Computed values

[RPBE//r2SCAN+rVV10] initially clean Si(111)-(2×2) adatom–rest-atom surface after adsorption of 5.2 F atoms per nm², reaction HF(g) → F(surface) + 1/2 H2(g), surface unit cell of 1.53 nm² (remark: r2SCAN+rVV10 missed its lab check on metals; a rebuilt layer, which a real surface needn't reach): integral reaction energy at this coverage, averaged from zero coverage = -1.62 eV
[harmonic transition-state theory on r2SCAN+rVV10//rev-vdW-DF2] step Al(CH3)2Cl* + CuI* → Al(CH3)2ClI* + Cu* on the η2-CuAl(001) surface terminated by Al/Cu (setting b < c < a) (remark: the same calculation in rev-vdW-DF2 missed its lab check on barriers; no saddle was found on the path; further bonds break past the saddle): log10 of the forward rate constant in site⁻¹ s⁻¹ at 200 °C and unit coverages = 0.5, log10 of the forward rate constant in site⁻¹ s⁻¹ at 300 °C and unit coverages = 3.0, log10 of the forward rate constant in site⁻¹ s⁻¹ at 400 °C and unit coverages = 4.7, log10(k_rev/s⁻¹) at 300 °C, per site at unit coverages = 10.9
[HISS] C substituting for O, with extra H, close to the interface of amorphous Al2O3 with bixbyite-type In2O3(001), site in bixbyite In2O3, depth 6.2 Å, origin at interface 1 (remark: one site in one model; the passivant doesn't stay bonded at the defect; includes a wider rearrangement of the stack; an unsure charge correction; its depth differs with its charge; the same calculation in HSE06 missed its lab check): E(+7/+5) − E_V in bixbyite In2O3 = 2.51 eV, E(+5/+3) − E_V in bixbyite In2O3 = 2.57 eV
[r2SCAN+rVV10] initially bare Al(100), after adsorbing 0.8 S per nm², 1.27 nm² cell (remark: from a provisional projection): baseline mean ICOHP per surviving Al–Al back bond, prior to modification, surface Al that goes on to bond 1 added S = -2.06 eV, back-bond strength as mean ICOHP after modification, intact Al–Al bonds of surface Al bonded to 1 added S = -1.69 eV